* gaseous S(O)H, name: hydridooxosulfur: ωB97M-V//ωB97X-D3(BJ) S 3p share of the orbital emptied by vertical ionization 57 %, O 2p share of the orbital emptied by vertical ionization 41 %, root-mean-square radius of the orbital emptied by vertical ionization 1.4 Å
* gaseous MoF5(SMe), name: pentafluoro(methanethiolato)molybdenum: ωB97M-V//ωB97X-D3(BJ) S 3p share of the orbital emptied by vertical ionization 67 %, Mo 4d share of the orbital emptied by vertical ionization 13 %, F 2p share of the orbital emptied by vertical ionization 11 %, H 1s share of the orbital emptied by vertical ionization 5 %, root-mean-square radius of the orbital emptied by vertical ionization 1.7 Å